Formula & Case & Functional & Ground-state Bader charge of As [e] & Defect-induced change in the Bader charge on arsenic [e] \\
\hline
cubic GaAs & interstitial Ga (Ga$_{\mathrm{i}}$), charge +1, atom: As with 5 Ga at 2.46 to 2.88 Å, 2.9 Å from the defect & r2SCAN & -0.67 & 0.00 \\